First-principles data

| Crystal | Space group | Theory | Remark | Energy relative to the octahedral (1T) structure [meV/atom] |
|---|---|---|---|---|
| 2H-vanadium ditelluride | P6_3/mmc | r²SCAN | doubtful: it includes the strain energy of another functional's geometry | 24.50 |